DFT results

Crystal	Symmetry	Case	Method	Result
tetragonal Cs2CaH4	I4/mmm	-	TPSS	volume 23.3 Å^3/atom
tetragonal LiCaBN2	I-4m2	-	PET-MAD-S 1.6 (machine-learned potential)	volume 16.2 Å^3/atom
BeGaAlSe4	I-4	+1.6% biaxial strain in the (001) plane, other dimensions held	r2SCAN+D3(BJ)	E_strain 4.184 meV/atom; direction-averaged in-plane stress σip (positive for tension) 1.834 GPa
Pb2VO4	I4/mmm	on the lattice of Ba2VO4	HSE03	largest local spin magnetic moment μ_spin 0.849 μB
Ag4SiGeS6	Cm	-	DFT (r2SCAN)	max. Γ phonon freq. (computed cell) 567.9 cm^-1
monoclinic ordered In0.5Ga0.25Al0.25P0.75As0.25	Cm	keeping the In2GaAlP3Sb lattice	DFT (PBEsol)	lowest optical phonon frequency at Γ (imaginary shown as negative) 66.25 cm^-1
monoclinic V4Ni	C2/m	+1.5% isotropic strain within the (001) plane	r2SCAN+rVV10	N(E) within ~0.2 eV of EF 0.980 states/eV per atom; E_strain 4.992 meV/atom; direction-averaged in-plane stress σip (positive for tension) 4.576 GPa
orthorhombic Mo2Ru3Al	Cmmm	keeping the Nb2Ru3Al lattice	r2SCAN+SOC	N(E) within ~0.2 eV of EF 0.878 states/eV per atom
tetragonal LiAgSO4	I-4	-	DFT (PBEsol)	K0 48 GPa
wurtzite BeS	P63mc	-	SCAN0	calculated Eg (direct) 7.300 eV
orthorhombic W3Rh5	Amm2	at 4.5 GPa	hybrid DFT (HSE06)	volume 14.0 Å^3/atom
tetragonal In2NiCu	P4/mmm	-	DFT (r2SCAN)	ρ 9.237 g/cm³; nearest-neighbor distance averaged over all atoms 2.724 Å; a-axis length 3.180 Å; unit cell dimension c 6.257 Å; mean distance d_avg of the 14 nearest atoms from the In site 2.921 Å
tetragonal Cu2CdCl4	P-42m	-	GFN1-xTB (tight binding)	calculated band gap Eg 2.44 eV
In2AlGaSe4	P1	-	DFT (PBEsol)	K0 22 GPa
hexagonal TaAlB4	P6/mmm	-	DFT (r2SCAN)	N(E) within ~0.2 eV of EF 0.120 states/eV per atom
tetragonal LaYV2O8	I-4	-	hybrid DFT (HSE06)	calculated band gap Eg 4.53 eV
tetragonal Ta2MnFeRu4	I4/mmm	-	DFT-LDA	N(E) within ~0.4 eV of EF 1.003 states/eV per atom; spin polarization near the Fermi level -16.83 %; largest local spin magnetic moment μ_spin 2.995 μB
orthorhombic silicon monosulfide	Cmc21	-	rVV10	longest S–neighbour distance in the first coordination sphere 2.180 Å
K2Na2SSe	P4mm	-	DFT (r2SCAN)	electron effective mass 0.29 m_e
trigonal ZrWSe3Te	P3m1	at 4 GPa	r2SCAN+rVV10	a-axis length 3.427 Å; unit cell dimension c 12.99 Å; ρ 8.037 g/cm³; nearest-neighbor distance averaged over all atoms 2.628 Å; mean distance d_avg of the 6 nearest atoms from the W site 2.552 Å
monoclinic NaAl2S3I	Cm	-2.25% isotropic strain within the (001) plane	r2SCAN+rVV10	calculated band gap Eg 2.93 eV
trigonal LaMnSbO6	P312	-	DFT (PBEsol)	magnetization M 0.33 μ_B/atom
orthorhombic CdZnPbO4	Imma	-	PET-OMat-S (machine-learned potential)	lowest optical phonon frequency at Γ (imaginary shown as negative) 49.20 cm^-1; mean κ_lat (T = 300 K) 7.000 W/(m·K); lattice thermal conductivity (κxx + κyy + κzz)/3 at 300 K with one isotope per element 7.069 W/(m·K)
monoclinic Ti3WAl4	C2	-	DFT-LDA	N(E) within ~0.2 eV of EF 0.848 states/eV per atom
YZrIn2	Fm-3m	-	TM	N(E) within ~0.2 eV of EF 1.193 states/eV per atom; mean Fermi speed 2.834 10⁵ m/s
orthorhombic Mg2Ir2Al	Immm	-	DFT-LDA	N(E) within ~0.2 eV of EF 0.402 states/eV per atom
monoclinic Sc2HfIr3	P2/m	-	hybrid DFT (HSE06)	volume 16.8 Å^3/atom
orthorhombic ordered Cd0.8Hg0.2S0.6Se0.4	Imm2	-	r2SCAN0	calculated band gap Eg 2.26 eV
tetragonal ordered Ta0.5Nb0.5W0.5Mo0.5	I4/mmm	-1.5% isotropic strain within the (001) plane	hybrid DFT (HSE06)	volume 16.3 Å^3/atom
monoclinic LaGaSe2	Pm	-	MACE-MPA-0 (machine-learned potential)	lowest optical phonon frequency at Γ (imaginary shown as negative) 77.57 cm^-1
orthorhombic ordered MgS0.25Te0.75	Pmn21	-	PET-OMat-S (machine-learned potential)	Hill-averaged shear modulus GH 13.91 GPa; Young's modulus E in the Hill approximation 37.26 GPa; VRH Poisson's ratio 0.340; isotropic aggregate VP 4.100 km/s; polycrystalline transverse sound velocity 2.020 km/s; elastic Debye temperature θD 214.5 K
triclinic Sr2TlInBr5Cl	P1	-	DFT (r2SCAN)	ΔEf -1.92 eV/atom